Computed values

DFT-r2SCAN run on fcc Ir Σ9 (114)[1-10] symmetrical tilt grain boundary containing Ti, occupying Ir lattice sites, 3.19 solutes per nm² (remark: a lower structure may exist) finished: d_min(Ti-Ti) = 2.72 angstrom, nearest-neighbour Ti–Ir spacing (minimum) = 2.73 angstrom, Bader partial charge on the Ti solute = 1.46 e, solute-induced expansion normal to the boundary (relative to the clean boundary) = -0.10 angstrom